NiNb2O6 [P42/mnm]
functional: N12
magnetic moment per atom: 0.22 Bohr magnetons per atom